{"compound": "Ti2AlC", "space_group": "P6_3/mmc", "system": "cadmium diffusion by exchange with a vacancy, substitutional on the Al site, paired with V_Al", "method": "r2SCAN", "remark": "not checked against measurements", "solute-vacancy binding energy (positive if they attract) [eV]": 0.12}
{"compound": "P replacing Si near the interface of HfSiO4 on Si(001)", "system": "3.2 Å deep in Si, interface 1, top HfSiO4/Si(001) interface", "method": "TASK", "remark": "one site in one model; shallow levels aren't counted", "stable charge across the gap of Si [e]": 1}
{"compound": "InF3 + SiH2Cl2 → InHF2 + SiHCl2F (gas-phase ligand exchange)", "method": "ωB97X-D3(BJ)", "In-H distance (new bond in the first product) [Å]": 1.68, "In-H Mayer bond order (new bond in the first product)": 0.96, "Hirshfeld charge on the In in the first product [e]": 0.80, "Si-F distance (new bond in the second product) [Å]": 1.59, "Si-F Mayer bond order (new bond in the second product)": 1.15, "Hirshfeld charge on the Si in the second product [e]": 0.43}
{"compound": "bare InP(110) surface", "system": "reaction H2 → H* + H* (dissociative adsorption), in-plane supercell area 1.47 nm²", "method": "r²SCAN+rVV10", "length of the new H-P bond in the product [Å]": 1.42, "length of the new H-In bond in the product [Å]": 1.72}
{"compound": "diamond(100)-(2×1), with one H on each dimer atom, after replacing 11.9 H per nm² by Cl", "system": "reaction H(surface) + 1/2 Cl2(g) → Cl(surface) + 1/2 H2(g), 1.01 nm² cell", "method": "HSE06//r²SCAN+rVV10", "remark": "r2SCAN+rVV10 missed its lab check on metals", "mean reaction energy (from zero up to this coverage) [eV]": 0.83}
{"compound": "substitutional Ag on Ti sites at the (113) twin boundary in C54 TiSi2", "system": "1.4 at./nm² of solute, a < b < c", "method": "PBEsol", "remark": "not checked against measurements", "segregation energy from the same sort of site in bulk TiSi2 (negative if bound) (most stable site) [eV]": -1.52}
{"compound": "gas-phase dissociative ionization e⁻ + ZnMe(OAc) → ZnMe⁺ + OAc + 2 e⁻", "method": "CCSD(T)//ωB97X-D3(BJ)", "remark": "not checked against measurements", "thermochemical threshold energy at 0 K [eV]": 12.03}
{"compound": "F-43m SiGe with [Mn_Ge] = 1.5×10²¹ cm⁻³ (6.25% of Ge sites)", "system": "ordered alloy, periodic dopants in charge state q = 0, undoped lattice parameters from r2SCAN, w/o SOC", "method": "LAK on r²SCAN geometries", "remark": "not checked against measurements; its carriers are neither clearly free nor bound", "shift of the conduction band edge on doping (aligned at the host's cores) [eV]": 0.032, "spectral weight kept by the conduction band edge [%]": 67, "share of the conduction band edge on Mn [%]": 24, "spin splitting of the conduction band edge (minority minus majority) [eV]": -0.375}
{"compound": "4H-SiC", "space_group": "P63mc", "system": "Ge on Si's site next to interstitial H, on the quasi-cubic site of Si, net spin 1 μB at charge 0 and 0 μB at charge -1", "method": "HSE06", "remark": "one charge is never the lowest (negative U); the pair isn't bound at some charges", "mass-weighted displacement ΔQ between the charge states (0/-1) [amu^½ Å]": 1.10, "largest displacement of an atom between the charge states (0/-1) [Å]": 0.18}
{"compound": "HCOO adsorbed on the (111) face of iridium already covered with 1.9 cyclopentadienyl ligands per square nanometer", "system": "slab cell with a surface area of 1.61 nm²", "method": "rev-vdW-DF2", "remark": "this method missed its lab check on clean surfaces; the layer has a lower arrangement that the search missed", "formation energy (against H2O(g), CH4(g) and H2(g)) [eV]": 1.15}
{"compound": "the aqueous cleavage of the Si-N bond of Si(OH)3-NHSiH3 (a cluster model of silicon nitride) by OH⁻", "system": "no further explicit waters, etchant at 1 mol/L, associative path", "method": "DLPNO-CCSD(T)/CBS//B3LYP-D4 plus ωB97M-V/SMD solvation", "remark": "this method missed its lab check; with so few waters the barrier may be far off; ωB97M-V's Si-N barriers are far below those from measured etch rates", "Gibbs energy barrier at 25 °C (largest rise from the reactants or any minimum reached first) [kJ/mol]": 71.1, "log10 of the Eyring rate per bond in s⁻¹ (25 °C, 1 mol/L of etchant)": 0.3}
{"compound": "ScAl", "space_group": "Pm-3m", "system": "Ar bound to the Sc vacancy, Ar coordinated by 8 Al and 6 Sc", "method": "RPBE on rescaled r²SCAN geometries", "remark": "not checked against measurements", "binding energy of interstitial Ar to the vacancy (positive if they attract, without zero-point energy) [eV]": 3.67, "binding energy of interstitial Ar to the vacancy (positive if they attract, with zero-point energy from r2SCAN) [eV]": 3.69}
{"compound": "low-cristobalite SiO2(101) carrying 4.9 single silanol (≡Si–OH) sites per nm²", "system": "etch step (*O)2SiCl2 + Cl2(g) → (*O)SiCl3 + *OCl (Cl2 breaking the Si-O back bond; once the site has reacted with 1 HCl), A_cell = 1.63 nm²", "method": "RPBE//r²SCAN+rVV10", "remark": "r2SCAN+rVV10 missed its lab check on barriers; a lower path may exist", "activation barrier (from the adsorbed state) [eV]": 2.70, "transition-state energy (relative to the separated reactants) [eV]": 2.82, "reverse barrier [eV]": 1.05, "overall barrier (largest rise from any state to a later one) [eV]": 2.82}
{"compound": "hydrogen-terminated Ge(001)-2×1 surface", "system": "reaction Ga(CH3)3(g) + H* → Ga(CH3)2* + CH4(g) (exchange with a surface group; the two bonds swap partners) at a surface Ge atom, in-plane supercell area 2.56 nm²", "method": "transition-state theory on RPBE//r²SCAN+rVV10", "remark": "not checked against measurements", "log10 of the rate of crossing the barrier in s⁻¹ (from the gas at 1 Torr, per free site, 300 °C)": -10.3, "log10 of the rate of crossing the barrier in s⁻¹ (from the gas at 1 Torr, per free site, 400 °C)": -8.6, "log10 of the rate of crossing the barrier in s⁻¹ (from the gas at 1 Torr, per free site, 500 °C)": -7.3}
{"compound": "the aqueous cleavage of the Ti-O bond of Ti(OH)3-OSi(OH)3 (a cluster model of a silicate of Ti) by HF", "system": "3 further explicit waters, etchant at 1 mol/L, a path on which the metal first binds the new group", "method": "LC-ωPBE-D3(BJ)/SMD//B3LYP-D4", "remark": "this method missed its lab check; includes the metal's uptake of water; the metal may hold too few waters; forms with a further bridge, which can be much lower, were left out", "Gibbs energy of the reactant complex relative to the separated reactants (25 °C) [kJ/mol]": -2.4, "Gibbs energy of the first transition state relative to the separated reactants (Ti-F forms, 25 °C) [kJ/mol]": -3.9, "Gibbs energy of the first intermediate relative to the separated reactants (with the bond whole and a new group other than water on the metal, 25 °C) [kJ/mol]": -33.2, "Gibbs energy of the second intermediate relative to the separated reactants (with the bond whole and a new group other than water on the metal, 25 °C) [kJ/mol]": -8.0, "Gibbs energy of the third transition state relative to the separated reactants (Ti-O breaks, 25 °C) [kJ/mol]": 1.1}
{"compound": "amorphous In-Ga-Zn oxide (In:Ga:Zn = 1:1:2)", "system": "O atom (neighbours Ga at 1.85 Å (which has 4 O), Zn at 1.99 Å (3 O), Zn at 2.07 Å (3 O), Zn at 2.10 Å (4 O); 2.45 Å from the defect) at an O vacancy (charge 0; the missing O was bonded to 1 Ga and 3 Zn; nearest metals Ga at 1.4 Å, Zn at 1.7 Å, Zn at 1.7 Å, Zn at 2.3 Å and Zn at 3.3 Å)", "method": "LAK with a full core hole on r²SCAN geometries", "remark": "such values missed their lab check; a learned potential made the glass", "shift of the onset of the O K-edge absorption (relative to the same atom without the defect) [eV]": -0.22, "shift of the centroid of the O K-edge absorption (relative to the same atom without the defect) [eV]": -0.20}
{"compound": "AlN(10-10) surface with one OH on every surface Al atom and one H on every surface N atom", "system": "etch step *Al + *OH + HF(g) + HF(g) → *Al-F + HF(g) + H2O(g) (HF turning OH into H2O, with a second HF as the proton's relay), A_cell = 0.93 nm²", "method": "r²SCAN+rVV10", "remark": "the surface is metastable, as it has a lower form", "zero-point correction to the activation barrier (from the adsorbed state) [eV]": 0.00, "zero-point correction to the transition-state energy (relative to the separated reactants) [eV]": 0.16, "zero-point correction to the co-adsorption energy of both molecules before reaction [eV]": 0.16, "zero-point correction to the reaction energy (from the separated reactants to the separated products) [eV]": 0.01}
{"compound": "gas-phase dissociation Ru(CO)3(NCMe)⁻ (rearranged) → Ru(CO)3⁻ + MeCN", "system": "NCMe: acetonitrile", "method": "ωB97M-V//ωB97X-D3(BJ)", "remark": "not checked against measurements; the ion may have a lower form", "dissociation energy at 0 K [eV]": 0.72}
{"compound": "ordered Hf0.5Zr0.5O2", "space_group": "Pc", "system": "(Ga_Hf–W_Hf) defect complex, ordered phase of the alloy, minimum-energy defect configuration at each q", "method": "DD-r²SCAN", "remark": "not checked against measurements", "relaxation volume (charge +1, Fermi level at the valence band top) [Å³]": -6.2, "relaxation volume (charge +1, Fermi level at the conduction band bottom) [Å³]": -4.0, "slope of the formation energy with tensile biaxial strain in the (001) plane (charge +1, Fermi level at the valence band top) [meV/%]": 80, "slope of the formation energy with tensile strain under uniaxial stress along [100] (charge +1, Fermi level at the valence band top) [meV/%]": -41}
{"compound": "the aqueous cleavage of the Si-N bond of Si(OH)3-NH2 (a cluster model of silicon nitride) by H3PO4", "system": "6 further explicit waters, etchant at 1 mol/L, associative path", "method": "ωB97M-V/SMD//B3LYP-D4", "remark": "this method missed its lab check; the vibrations don't confirm a saddle", "Gibbs energy of the first transition state relative to the separated reactants (Si-O forms, 25 °C) [kJ/mol]": -1.0}
{"compound": "adsorbate-free W (110) facet", "system": "C atom (in C5H13O2Si; bonded to 3 H and O; one of 2 alike) of reacted Si(nPr)(OMe)3 (split into C5H13O2Si (on W) and CH3O (on W)), coverage = 0.67/nm2", "method": "PBEsol ΔSCF on r²SCAN+rVV10 geometries", "remark": "its lab check passed, but had no case like this; other products may be lower", "core-level C 1s binding energy (from the Fermi level, calibrated to one measured line) [eV]": 286.25}
{"compound": "ZrSiO4", "space_group": "I41/amd", "system": "F on O's site next to N on O's site, charge -1, spin 1/2, about Cs symmetry, nucleus: Zr with 7 O at 2.15 to 2.32 Å and 1 F at 2.26 Å, with the most spin", "method": "r²SCAN on HSE06 geometries", "remark": "hardly checked against measurements for such a metal; this charge is never the stable one; the orbital term is left out, and may be large; the isotropic part lacks core polarization; in a test radical the isotropic part was over 25% off the all-electron value", "axial ⁹¹Zr hyperfine coupling b (A∥ = a + 2b) [MHz]": 22.8}
{"compound": "bare rutile-phase TiO2 (110) substrate", "system": "surface O atom (bonded to 3 Ti, and to Ti of the adsorbate; 1.2 Å below the adsorbate-free surface's top heavy atom) beside the adsorbed product of the step TiCl4 → TiCl3* + Cl*, coverage = 0.87/nm2", "method": "PBEsol ΔSCF on r²SCAN+rVV10 geometries", "remark": "its lab check passed, but had no case like this; the product may have lower forms", "core-level O 1s binding energy (from the vacuum level of the adsorbate-free surface, calibrated to one measured line) [eV]": 536.19, "core-level O 1s binding-energy shift (relative to the substrate's own line) [eV]": 0.07}
{"compound": "6-atom platinum cluster adsorbed on θ-TaN(0001) whose next N sites are all filled by NH", "system": "minimum-energy configuration found, non-reacted with the surface", "method": "r²SCAN+rVV10", "remark": "this method missed its lab check; a larger cell may hold a lower, longer shape; rests on an intact structure that is metastable against reacting with the surface; the program warned about an electronic state; the slab's magnetism may be an artefact; an idealized termination", "binding energy per atom against isolated adatoms (positive if bound) [eV]": 1.89, "energy to detach one atom as an isolated adatom [eV]": 2.33, "energy per atom relative to the bulk metal [eV]": 2.23, "binding energy per atom against free atoms (positive if bound) [eV]": 3.88, "energy to split into adsorbed clusters of 4 and 2 atoms [eV]": 3.23, "energy to split into adsorbed clusters of 3 and 3 atoms [eV]": 2.92}